Ca<sub>2</sub>SO<sub>6</sub>H<sub>2</sub> in C2/c by r²SCAN → E<sub>f</sub> -2.2 eV atom⁻¹
Pd<sub>7</sub>Se<sub>2</sub> in P2<sub>1</sub>/c by r²SCAN → occupation n_4d per Pd atom 9.3, barycentre of the filled part of the Pd 4d band referenced to the Fermi energy -2.62 eV, occupation n_4p per Se atom 4.1, barycentre of the filled part of the Se 4p band referenced to the Fermi energy -5.79 eV
TiGa<sub>2</sub>O<sub>5</sub> in C2/c by r²SCAN → m<sub>e</sub>* 1.50 m₀
HfGe2 in Fddd by r²SCAN → avg. Im ε<sub>inter</sub> for λ from 800 to 2500 nm 31
NiCu2P in R3m by r²SCAN → principal EFG component V<sub>zz</sub> at the Ni site -2.93 ×10²¹ V/m², EFG asymmetry parameter η at the Ni site 0.00, abs(C<sub>Q</sub>) for Ni 11.5 MHz, highest pure quadrupole resonance frequency of nickel 5.74 MHz, principal EFG component V<sub>zz</sub> at the P site 2.21 ×10²¹ V/m², EFG asymmetry parameter η at the P site 0.00
ScY<sub>3</sub>Sb<sub>2</sub> in Ibam by r2SCAN+rVV10 → ħω_p 2.83 eV, rms Fermi velocity ⟨v_F²⟩^(1/2) 3.59 ×10⁵ m/s, product of electrical resistivity ρ and carrier mean free path λ 22.9 ×10⁻¹⁶ Ω m², lowest plasma frequency ω<sub>p</sub> 1.46 eV, highest plasma frequency ω<sub>p</sub> in any direction 3.35 eV, resistivity scaling figure of merit ρλ for the best axis 16.3 ×10⁻¹⁶ Ω m²
C11H16Cl2HgN4 in P-1 by r2SCAN+rVV10 shifted to the HSE06 gap → refractive index extrapolated to infinite wavelength 1.74, high-frequency dielectric constant 3.01, real part of the complex refractive index at 589 nm 1.77, long-wavelength birefringence 0.135, refractive-index anisotropy at 589 nm 0.146, ν<sub>d</sub> 33
Sc<sub>4</sub>YLa<sub>3</sub>O<sub>12</sub> in Pm by HSE → calculated direct band gap 5.92 eV, calculated band gap in the presence of spin-orbit coupling 5.90 eV
AlZn<sub>2</sub>Ni<sub>5</sub> in I4/mmm by r²SCAN → Bader volume averaged over Ni sites 12.6 Å^3, Bader volume averaged over Zn sites 11.0 Å^3, Bader volume averaged over Al sites 5.3 Å^3
Na2TlAsS4 in Pmn21 by r2SCAN+rVV10 → Bader volume averaged over Na sites 9.9 Å^3, Bader volume averaged over Tl sites 31.4 Å^3, Bader volume averaged over As sites 14.2 Å^3, Bader volume averaged over S sites 33.2 Å^3
C<sub>15</sub>H<sub>8</sub>Br<sub>2</sub>N<sub>2</sub> in P-1 by r2SCAN+rVV10 shifted to the HSE06 gap → refractive index extrapolated to infinite wavelength 1.87, high-frequency dielectric constant 3.48, real part of the complex refractive index at 589 nm 1.93, long-wavelength birefringence 0.290, refractive-index anisotropy at 589 nm 0.350, ν<sub>d</sub> 16
Pb<sub>2</sub>Zr<sub>6</sub>O in P4/mnc by r²SCAN → V/N 21 Å³ per atom